Task: estimate the HSE06 result for CaPt$_2$BP [I4mm, No. 107].
Answer: N(E) within ~0.2 eV of E$_F$ 0.285 states/eV per atom

Q: What does MACE-MPA-0 (machine-learned potential) give for LiSc$_2$TaO$_6$ [P2$_1$/c, No. 14]?
A: The formation energy is -3.22 eV/atom.

Q: What does GFN1-xTB (tight binding) give for WMo$_2$S$_2$Se$_4$ [Cm, No. 8]?
A: The hole eff. mass (directional harmonic avg.) is 1.035 m_0, the arithmetic mean of the Voigt and Reuss shear moduli is 31.57 GPa, the Young's modulus (Voigt–Reuss–Hill average) is 78.82 GPa and the Poisson's ratio (Voigt–Reuss–Hill average) is 0.248.

Task: estimate the HISS result for NiAgCu$_2$ [I-4m2, No. 119].
Answer: calculated electronic band gap 0.00 eV

Q: What does r2SCAN give for Pt$_3$RhCu$_2$Al$_6$ [I4mm, No. 107] (biaxially strained by -2% in the (001) plane)?
A: The lattice parameter along the a axis is 4.248 Å, the unit cell dimension c is 18.14 Å, the crystal density is 9.914 g/cc, the nearest-neighbor distance averaged over all atoms is 2.569 Å, the shortest Rh–neighbor distance in the first coordination shell is 2.588 Å and the maximum first-shell bond length around rhodium is 3.015 Å.

Q: What does r2SCAN50 give for LiTiNO [P-6m2, No. 187] (at the lattice parameters of LiHfNO)?
A: The calculated min. direct gap is 4.184 eV.

Q: What does HSE06 give for Au$_8$MnCu$_3$ [C2/m, No. 12]?
A: The cell volume per atom is 16.1 A^3/atom.

Task: estimate the PET-OMAD-S (machine-learned potential) result for stannite copper zinc tin selenide.
Answer: K$_0$ 63 GPa

Q: What does HSE06 give for YCoAl$_2$ [Cmcm, No. 63] (uniaxially strained by +0.5% along [100])?
A: The cell volume per atom is 17.5 A^3/atom.

Task: estimate the r2SCAN result for K$_2$Ca$_2$IBr$_5$ [Amm2, No. 38].
Answer: maximum zone-centre phonon frequency ω$_{max}$ of the modelled cell 213.8 cm^-1 and energy relative to the composition-weighted average of KCaBr$_3$ and KCaI$_3$ in their Cmcm forms 8.935 meV atom⁻¹

Q: What does PET-MAD-S 1.6 (machine-learned potential) give for Cu$_2$ZnSiS$_2$Te$_2$ [C2, No. 5] (biaxially strained by +1.5% in the (001) plane)?
A: The cell volume per atom is 22.2 A^3/atom.

Q: What does PET-OMat-S (machine-learned potential) give for Cd$_2$Hg$_2$ZnSe$_5$ [Imm2, No. 44]?
A: The K$_0$ is 45 GPa.